| Crystal | Space group | Case | Functional | Remark | Result |
|---|---|---|---|---|---|
| Sn₄SSe₇ | Cm | 2D sheet, 2 layers | rVV10 | - | hole mass (harmonic mean over directions) 0.344 m_e |
| BaMgGe | Pnma | - | mBEEF | - | hole mass (harmonic mean over directions) 0.308 m_e |
| Rb₂SrZn₂S₄ | C2/m | - | r2SCAN meta-GGA | doubtful | hole mass (harmonic mean over directions) 1.040 m_e |
| ScIn₂AlN₄ | Pm | - | DFT-LDA | - | hole mass (harmonic mean over directions) 0.499 m_e |
| Zr₃Ni₄BiAsSb₂ | I222 | - | GGA-PBEsol | doubtful | hole mass (harmonic mean over directions) 0.569 m_e |
| Sn3S5Se | P31m | sheet, 1 layer | DFT-LDA | - | hole mass (harmonic mean over directions) 0.419 m_e |
| ScInSi₂O₇ | Imma | - | r2SCAN meta-GGA | - | hole mass (harmonic mean over directions) 1.138 m_e; shear modulus (Hill average) 133.9 GPa; Young's modulus (Hill average) 343.7 GPa; Poisson's ratio (Hill average) 0.283; longitudinal speed of sound in a polycrystal 9.155 km/s; transverse speed of sound in a polycrystal 5.034 km/s |
| MgPbP2 | I-42d | - | r²SCAN+D3(BJ) | - | hole mass (harmonic mean over directions) 0.225 m_e |
| Cs₂PbCl₆ | P3̄m1 | - | GGA-PBEsol | doubtful | hole mass (harmonic mean over directions) 2.263 m_e |
| K₄Mg₄As₂BiSb | I4mm | - | r2SCAN meta-GGA | doubtful | hole mass (harmonic mean over directions) 0.566 m_e |
| SiGeS₂Se₂ | P2₁ | - | N12 | doubtful | hole mass (harmonic mean over directions) 1.974 m_e |
| Sr₄SiGe₃F₄ | Pm | - | TASK | - | hole mass (harmonic mean over directions) 1.456 m_e |
| Sb2SeTe2 | P-1 | - | MGGAC | - | hole mass (harmonic mean over directions) 0.127 m_e |
| SnGeSe2Te2 | P1 | - | GGA-PBEsol | doubtful | hole mass (harmonic mean over directions) 0.454 m_e |
| RbAuS₂ | Cmcm | - | mBEEF | doubtful | hole mass (harmonic mean over directions) 1.526 m_e |
| Bi₂InSbSTe₅ | Pm | - | mBEEF | - | hole mass (harmonic mean over directions) 0.250 m_e |
| Hf₄ZrTiN₄O₆ | Cm | - | r2SCAN meta-GGA | - | hole mass (harmonic mean over directions) 1.051 m_e; energy of mixing from Hf2TiN2O3 and Hf2ZrN2O3 in the Amm2 structure 4.026 meV/atom |
| YSc₂H₃I₆ | Cm | - | HSE06+D3(BJ) | - | hole mass (harmonic mean over directions) 1.117 m_e; shear modulus (Hill average) 22.02 GPa; Young's modulus (Hill average) 54.45 GPa; energy of mixing from ScHI2 and YHI2 in the R3m structure 8.033 meV/atom; Poisson's ratio (Hill average) 0.236 |
| Li₂ReBr₆ | P3̄1m | - | GGA-PBEsol | not the ground state; doubtful | hole mass (harmonic mean over directions) 1.446 m_e |
| HfZrSSe3 | Cm | - | r²SCAN+D3(BJ) | - | hole mass (harmonic mean over directions) 0.589 m_e |
| In₂S₃ | Cm | 2D sheet, 1 layer | r²SCAN+D3(BJ) | - | hole mass (harmonic mean over directions) 0.942 m_e |
| Cs₄CrSeS₃ | Cm | - | r2SCAN meta-GGA | doubtful | hole mass (harmonic mean over directions) 2.342 m_e |
| Pb6Sn2Te5S3 | Cm | - | r2SCAN meta-GGA | - | hole mass (harmonic mean over directions) 0.209 m_e |
| CdZn2SeTe2 | I-4m2 | - | PBEsol+D3 | - | hole mass (harmonic mean over directions) 0.181 m_e |
| Hg2Zn3S4Se | Cm | - | r2SCAN meta-GGA | - | hole mass (harmonic mean over directions) 0.292 m_e |
| Sn₂O₃ | R3̄ | 2D sheet, 1 layer | rVV10 | - | hole mass (harmonic mean over directions) 1.169 m_e |
| Sr₂SnI₆ | C2/m | 2D sheet, 2 layers | rVV10 | - | hole mass (harmonic mean over directions) 1.197 m_e |
| InAl₂P₂As | I4̄m2 | - | r2SCAN meta-GGA | - | hole mass (harmonic mean over directions) 0.282 m_e |
| KBr₂ | C2/m | - | GGA-PBEsol | doubtful | hole mass (harmonic mean over directions) 2.830 m_e |
| InGa₃TeSe₃ | Cm | 2D sheet, 2 layers | DFT-LDA | - | hole mass (harmonic mean over directions) 0.232 m_e |
| NaLiNb₂Se₄ | P3̄m1 | - | GGA-PBEsol | - | hole mass (harmonic mean over directions) 0.707 m_e; shear modulus (Hill average) 46.96 GPa; Young's modulus (Hill average) 115.6 GPa; elastic constant C11 150.3 GPa; elastic constant C12 41.61 GPa |
| ZnAl₂SeTe₃ | P1 | - | PBEsol+D3(BJ) | - | hole mass (harmonic mean over directions) 0.281 m_e |